Simulation summary

Task: estimate the optB86b-vdW on r2SCAN geometries result for Nb diffusion by exchange with a vacancy in trimolybdenum silicide [Pm-3n] (on Mo's site, paired with a vacancy of Mo) (remark: not checked against measurements; activation energies built on it missed their lab check).
Answer: migration energy along [100] 3.17 eV, Em (3D), upper bound 3.29 eV and highest saddle-point energy for solute jumps, relative to the most stable solute–vacancy pair 0.70 eV

Task: estimate the r²SCAN result for diffusion of the pair of substitutional Cu and a vacancy on Ta sites in bulk WC-type TaN (remark: not checked against measurements; not relaxed in its magnetic state).
Answer: energy barrier for migration 2.97 eV

Task: estimate the r²SCAN result for Ta migration by the vacancy mechanism in RuSi [Pm-3m] (on Si's site, paired with a vacancy of Si) (remark: not checked against measurements; activation energies built on it missed their lab check).
Answer: 3D migration barrier 4.63 eV and highest saddle-point energy for solute jumps, relative to the most stable solute–vacancy pair 4.63 eV